{"formula": "thermal ALD of rhodium on Rh(111) with [RhCl(CO)2]2 as the precursor and CH3CH2OH as the co-reactant", "case": "doses: 10 Pa for 2 s then 100 Pa for 10 s, with 5 s purges", "xc": "a mean-field microkinetic model on rev-vdW-DF2 (worse than guessing on published processes)", "remark": "this model missed its lab check; the model has no sink for the precursor's carbon, so any that stays limits growth; by-products leave only because the model's crowding weakens their binding; unlimited, CVD-like growth from an endless supply of gas, with solid C favoured", "net Rh GPC at 400 °C [atoms/nm²]": 160}